Calculations on V$_\text{Al}^{0}$ in Ni$_{2}$Al$_{3}$ (P$\bar{3}$m1, #164) (chemical-potential range limited by precipitation of the pure elements or by vacancies forming spontaneously, without other compounds as competing phases) with optB86b-vdW on r²SCAN geometries (remark: not checked against measurements) yield a formation energy under Ni-rich conditions of 1.93 eV and a formation energy under Al-rich conditions of 2.96 eV. Calculations on the reaction P=O + HCl → P(Cl)-OH of one molecule with one P=O bond in phosphosilicate glass (PSG) with P:Si = 1:8 (Si$_{32}$P$_{4}$O$_{74}$ model) (at one 1.45 Å bond picked as typical, with the attacked P bonded to O at 1.45, O at 1.57, O at 1.57 and O at 1.58 Å, and the double bond's O to 1 P, in the product) with r²SCAN+rVV10 (remark: the glass is a bond-switching model) yield a Bader effective charge of the P being attacked of 3.59 e, a Bader charge on the O atom of the double bond of -1.38 e, a partial charge (Bader) on the molecule's Cl of -0.59 e and a Bader charge on the transferred H atom of 0.65 e. Calculations on the mean spectrum of 8 random O atoms in amorphous Ga2O3 (defect-free, quenched sample 5, 1 eV broadening, energy scale calibrated to ZnO's measured peak) with LAK with a full core hole on r²SCAN geometries (remark: not checked against measurements; a learned potential made the glass) yield an absorption cross-section at the only O K-edge peak of 0.96 Mb. With TASK, we obtain for an O vacancy with added S near the interface of amorphous SiO2 on amorphous InGaZnO4 (3.3 Å into the amorphous InGaZnO4 from interface 1) (remark: one site in one model; a metastable level in HSE06; the glass itself may hold the carrier; includes a wider rearrangement of the stack; an unsure charge correction; its depth differs with its charge; the same calculation in HSE06 missed its lab check) a trap energy E$_{T}$ − E$_{V}$ for the +3/+2 transition, with respect to the a-InGaZnO$_{4}$ valence band of 0.37 eV.